1. the aqueous oxidation of the Si-C bond of SiF3-CH2SiH3 (a cluster model of SiC or SiCO) by H2O2, 3 further explicit waters, etchant at 1 mol/L, multistep oxidation: DLPNO-CCSD(T)/CBS//B3LYP-D4 plus ωB97M-V/SMD solvation (remark: this method missed its lab check; in ωB97M-V/SMD it lies below a neighboring minimum, so is no barrier from that side) Gibbs free energy of the first transition state (Si-O bond formation and H transfer) relative to the separated reactants at 25 °C 58.0 kJ mol⁻¹
2. SiF$_2$-Si + NH$_2$O⁻ reaction in water (Si–Si cleavage, (100)-like edge of the H-capped Si10 cage), associative pathway, 3 additional explicit waters, etchant concentration 1 mol/L: LC-ωPBE-D3(BJ)/SMD//B3LYP-D4 (remark: this method missed its lab check; no saddle was found, so a constrained structure stands in for it) Gibbs free energy change at 25 °C from the separated reactants to transition state 1 (Si-O bond-forming step) 29.7 kJ mol⁻¹, Gibbs energy of the fourth transition state relative to the separated reactants (Si-Si breaks, 25 °C) -14.6 kJ/mol
3. HfO$_2$ etching by aqueous HF$_2$⁻ plus NH$_4$⁺ (cluster Hf(OH)$_3$-OHf(OH)$_3$, Hf-O bond broken), 3 additional explicit water molecules, 1 M preassociated etchant, incoming ligand binds to the metal first: PBE0-D3(BJ)/SMD//B3LYP-D4 (remark: this method missed its lab check; no saddle was found, so a constrained structure stands in for it; includes the metal's uptake of water; the metal may hold too few waters; forms with a further bridge, which can be much lower, were left out) Gibbs free energy change at 25 °C from the separated reactants to transition state 1 (Hf-F bond-forming step) -56.9 kJ mol⁻¹
4. water attack on the Si-O bond of Si(OH)$_3$-OH, assisted by H$_2$SO$_4$, in aqueous solution, associative reaction path, 1 M etchant as a preformed complex, 3 added explicit waters: LC-ωPBE-D3(BJ)/SMD//B3LYP-D4 (remark: this method missed its lab check; in ωB97M-V/SMD it lies below a neighboring minimum, so is no barrier from that side) Gibbs free energy of the first transition state (Si-O bond formation and H transfer) relative to the separated reactants at 25 °C 54.9 kJ mol⁻¹, ΔG of TS2 vs. separated reactants (H transfer, 25 °C) 54.5 kJ mol⁻¹
5. aqueous-phase Si–Br bond breaking induced by the HF$_2$⁻ ion in Si(SiH$_3$)$_3$–Br (model cluster for halogen-etched silicon), associative pathway, 2 additional explicit waters, etchant concentration 1 mol/L: r2SCAN-D4/SMD//B3LYP-D4 (remark: this method missed its lab check; no saddle was found, so a constrained structure stands in for it) Gibbs free energy change at 25 °C from the separated reactants to transition state 1 (Si-F bond-forming step) 29.5 kJ mol⁻¹, relative free energy of TS2 at 25 °C (Si-Br cleavage, separated reactants taken as zero) -11.4 kJ mol⁻¹
6. wet-etch step in which HCl in water breaks the Al-N bond of the AlN cluster model AlCl2(H2O)-NHAl(OH)2(H2O), 1 M pre-complexed etchant, +3 explicit H2O, new metal-ligand bond forms first: ωB97M-V/SMD//B3LYP-D4 (remark: this method missed its lab check; includes the metal's uptake of water; the metal may hold too few waters; forms with a further bridge, which can be much lower, were left out) Gibbs free energy change at 25 °C from the separated reactants to transition state 1 (Al-Cl bond-forming step) -10.5 kJ mol⁻¹, G(intermediate) − G(separated reactants) at 25 °C (bond intact, new non-aqua ligand on the metal) -21.3 kJ mol⁻¹, relative free energy of TS2 at 25 °C (Al-N cleavage, separated reactants taken as zero) 36.6 kJ mol⁻¹, relative Gibbs energy of the post-reaction complex (25 °C, separated reactants as zero) -74.9 kJ mol⁻¹
7. aqueous-phase reaction of H2O with Si(OH)$_3$-SiH(SiH$_3$)$_2$ (Si cluster model) that breaks the Si-Si bond, model with 3 extra explicit waters, reacting associatively in pure water: r2SCAN-D4/SMD//B3LYP-D4 (remark: this method missed its lab check; in ωB97M-V/SMD it lies below a neighboring minimum, so is no barrier from that side) Gibbs free energy change at 25 °C from the separated reactants to transition state 1 (Si-O bond-forming step) 53.5 kJ mol⁻¹, Gibbs free energy of TS3 (H transfer) relative to the separated reactants at 25 °C 28.4 kJ mol⁻¹
8. SiH(GeH$_3$)$_2$-H + NH$_2$O⁻ (aqueous Si-H cleavage, SiGe cluster model), associative pathway, 3 additional explicit waters, etchant concentration 1 mol/L: PBE0-D3(BJ)/SMD//B3LYP-D4 (remark: this method missed its lab check; no saddle was found, so a constrained structure stands in for it) Gibbs free energy change at 25 °C from the separated reactants to transition state 1 (Si-O bond-forming step) 29.9 kJ mol⁻¹